Computed values

According to LDA, V5Ni [P2/m] (+1.5% biaxial strain in the (001) plane) has a density of states within about 0.2 eV of the Fermi energy of 1.180 states/eV per atom, a ΔE vs. the undeformed cell of 4.726 meV atom⁻¹ and a ⟨σ∥⟩ (tension positive) of 4.034 GPa.

At the rev-vdW-DF2 level, trigonal Pt₂Se₃Te₃Ti [No. 156] shows a density of states within about 0.2 eV of the Fermi energy of 0.324 states/eV per atom.

According to HSEsol, tetragonal AuNi [No. 129] (pressure: 8 GPa) (remark: doubtful: the cells may be in different spin or electronic states, so their differences needn't come from the stated change) has a density of states within about 0.2 eV of the Fermi energy of 0.200 states/eV per atom, a spin polarization near EF of -6.81 % and a maximum site-projected spin moment of 0.835 Bohr magnetons.

At the r2SCAN+SOC level, Al4Sb3As [R-3m] (at 6 GPa) shows a density of states within about 0.2 eV of the Fermi energy of 0.367 states/eV per atom.

At the PBEsol level, TiFe4Pd [F-43m] (on the lattice of ZrFe4Pd) (remark: doubtful) shows a density of states within about 0.2 eV of the Fermi energy of 1.058 states/eV per atom, a spin polarization near EF of -20.49 % and a maximum site-projected spin moment of 2.120 Bohr magnetons.

At the LDA level, monoclinic As₂Te₅ [No. 12] shows a density of states within about 0.2 eV of the Fermi energy of 0.172 states/eV per atom.

At the HSE06 level, tetragonal AlTi₂Zn [No. 139] shows a density of states within about 0.2 eV of the Fermi energy of 0.648 states/eV per atom, a ⟨vF⟩ of 3.966 10⁵ m/s, a Hill shear modulus of 49.43 GPa, a Hill-averaged Young's modulus of 130.0 GPa, a c11 of 179.2 GPa and a c12 of 69.62 GPa.

At the LDA level, tetragonal CuHfSc [No. 129] (lattice fixed to that of HfTiCu) shows a density of states within about 0.2 eV of the Fermi energy of 1.208 states/eV per atom, a spin polarization near EF of -3.94 % and a maximum site-projected spin moment of 0.099 Bohr magnetons.